First-principles data

r2SCAN+rVV10 run on w-Al0.67Sc0.33N(0001) capacitor (Mo(110) electrodes, shorted, V = 0), 8 cation planes thick, ordered alloy with zigzag chains of the rarer cation, bcc Mo strained to fit the film, abrupt single-domain model, with W in place of the metal of the electrode's first plane at its top interface, polarized toward the top interface, planes counted from the interface that the polarization points away from (remark: not checked against measurements) finished: local cation–anion polar displacement normal to the interface at cation plane 1 = 0.54 Å, local cation–anion polar displacement normal to the interface at cation plane 2 = 0.51 Å, local cation–anion polar displacement normal to the interface at cation plane 3 = 0.52 Å, local cation–anion polar displacement normal to the interface at cation plane 4 = 0.52 Å, local cation–anion polar displacement normal to the interface at cation plane 5 = 0.52 Å, local cation–anion polar displacement normal to the interface at cation plane 6 = 0.52 Å
r2SCAN+rVV10 run on tetragonal KNbO3(001) thin film (space group P4mm) with rhodium (001) top and bottom electrodes shorted together, N = 16 cation planes, bottom termination NbO2, top termination KO, fcc Rh electrodes strained into registry with the film, abrupt monodomain model, P up obtained spontaneously from P down, counting from the bottom interface (remark: not checked against measurements) finished: local cation–anion polar displacement normal to the interface at cation plane 1 = 0.05 Å, local cation–anion polar displacement normal to the interface at cation plane 2 = 0.14 Å, local cation–anion polar displacement normal to the interface at cation plane 3 = 0.15 Å, local cation–anion polar displacement normal to the interface at cation plane 4 = 0.10 Å, local cation–anion polar displacement normal to the interface at cation plane 5 = 0.15 Å, local cation–anion polar displacement normal to the interface at cation plane 6 = 0.10 Å
r2SCAN+rVV10 run on a shorted capacitor of polar (Pca21) Hf0.5Zr0.5O2 (111) between Rh(111) electrodes, 6 cation planes thick, ordered alloy, fcc Rh strained to fit the film, abrupt single-domain model, polarization counted from cubic fluorite, with 1/2 O removed and 1/2 N added for each outermost cation at its top interface, polarized toward the top interface, planes counted from the interface that the polarization points away from (remark: not checked against measurements) finished: local cation–anion polar displacement normal to the interface at cation plane 1 = 0.12 Å, local cation–anion polar displacement normal to the interface at cation plane 2 = 0.16 Å, local cation–anion polar displacement normal to the interface at cation plane 3 = 0.16 Å, local cation–anion polar displacement normal to the interface at cation plane 4 = 0.16 Å, local cation–anion polar displacement normal to the interface at cation plane 5 = 0.16 Å
r2SCAN+rVV10 run on w-Al0.67Sc0.33N(0001) capacitor (Al(111) electrodes, shorted, V = 0), 8 cation planes thick, ordered alloy with zigzag chains of the rarer cation, fcc Al strained to fit the film, abrupt single-domain model, polarized from bottom to top, with one N moved from the film's outermost layer into the electrode at the bottom interface, one per 55 Å², neutral cell, planes counted from the interface that the polarization points away from (remark: not checked against measurements; an electrode reconstructed) finished: local cation–anion polar displacement normal to the interface at cation plane 1 = 0.46 Å, local cation–anion polar displacement normal to the interface at cation plane 2 = 0.51 Å, local cation–anion polar displacement normal to the interface at cation plane 3 = 0.52 Å, local cation–anion polar displacement normal to the interface at cation plane 4 = 0.51 Å, local cation–anion polar displacement normal to the interface at cation plane 5 = 0.51 Å, local cation–anion polar displacement normal to the interface at cation plane 6 = 0.51 Å
r2SCAN+rVV10 run on short-circuited Ir(111)/Hf0.5Zr0.5O2(111)/Ir(111) capacitor with the film in the ferroelectric Pca2_1 phase, 6 cation planes thick, ordered alloy, fcc Ir strained to fit the film, abrupt single-domain model, polarization counted from cubic fluorite, with 1/2 O removed for each outermost cation at its top interface, polarized toward the top interface, planes counted from the interface that the polarization points away from (remark: not checked against measurements) finished: local cation–anion polar displacement normal to the interface at cation plane 1 = 0.12 Å, local cation–anion polar displacement normal to the interface at cation plane 2 = 0.17 Å, local cation–anion polar displacement normal to the interface at cation plane 3 = 0.16 Å, local cation–anion polar displacement normal to the interface at cation plane 4 = 0.16 Å, local cation–anion polar displacement normal to the interface at cation plane 5 = 0.17 Å
r2SCAN+rVV10 run on a shorted capacitor of polar (Pca21) ZrO2 (111) between Ru(0001) electrodes, 6 cation planes thick, hcp Ru strained to fit the film, abrupt single-domain model, polarization counted from cubic fluorite, polarized from bottom to top, with one O vacancy just under cation plane 3 from the bottom (by its place in the cubic fluorite), on a site that is fourfold in the bulk, one per 46 Å², neutral cell, planes counted from the interface that the polarization points away from (remark: not checked against measurements) finished: local cation–anion polar displacement normal to the interface at cation plane 1 = 0.15 Å, local cation–anion polar displacement normal to the interface at cation plane 2 = 0.16 Å, local cation–anion polar displacement normal to the interface at cation plane 3 = 0.21 Å, local cation–anion polar displacement normal to the interface at cation plane 4 = 0.20 Å, local cation–anion polar displacement normal to the interface at cation plane 5 = 0.20 Å, local cation–anion polar displacement normal to the interface at cation plane 6 = 0.25 Å
r2SCAN+rVV10 run on a shorted capacitor of polar (Pca21) Hf0.5Zr0.5O2 (111) between Ru(0001) electrodes, 6 cation planes thick, ordered alloy, hcp Ru strained to fit the film, abrupt single-domain model, polarization counted from cubic fluorite, with Sc in place of all the outermost cations and 1/2 O removed for each outermost cation at its top interface, polarized toward the top interface, planes counted from the interface that the polarization points away from (remark: not checked against measurements) finished: local cation–anion polar displacement normal to the interface at cation plane 1 = 0.16 Å, local cation–anion polar displacement normal to the interface at cation plane 2 = 0.19 Å, local cation–anion polar displacement normal to the interface at cation plane 3 = 0.18 Å, local cation–anion polar displacement normal to the interface at cation plane 4 = 0.18 Å, local cation–anion polar displacement normal to the interface at cation plane 5 = 0.18 Å